barium manganate(V) (Ba3Mn2O8) in #166 | Boltzmann equation in r²SCAN+U (remark: without scattering by spins) | ratio of the best direction's lattice thermal conductivity to the worst's at 300 K by the Boltzmann equation in r2SCAN+U 1.19 | lattice thermal conductivity in its worst direction at 300 K by the Boltzmann equation in r2SCAN+U 0.93 W/(m K) | mean lattice thermal conductivity at 300 K by the Boltzmann equation in r2SCAN+U 0.98 W/(m K)